Simulation summary

DFT-PBEsol gives MgAu in P4/nmm an electronic density of states near the Fermi level (within about 0.2 eV) of 0.342 states/eV per atom, a ⟨vF⟩ of 9.522 10⁵ m/s, a directionally averaged bare plasma frequency of 7.649 eV, a free-carrier plasma energy in the ab plane of 7.917 eV, an intraband plasma energy for polarisation parallel to the c axis of 7.082 eV and a directionally averaged resistivity–mean free path product of 9.520 10⁻¹⁶ Ω m².
DFT-PBE gives Mo3Ag in P4/mmm an electronic density of states near the Fermi level (within about 0.2 eV) of 0.784 states/eV per atom and a ⟨vF⟩ of 5.469 10⁵ m/s.
DFT-PBE gives NbW3 in Pm-3m (fixed NbIr3 cell) an electronic density of states near the Fermi level (within about 0.2 eV) of 1.235 states/eV per atom and a ⟨vF⟩ of 4.174 10⁵ m/s.
DFT-r2SCAN predicts that Cu3SbTe4 in P-43m has an electronic density of states near the Fermi level (within about 0.2 eV) of 0.510 states/eV per atom.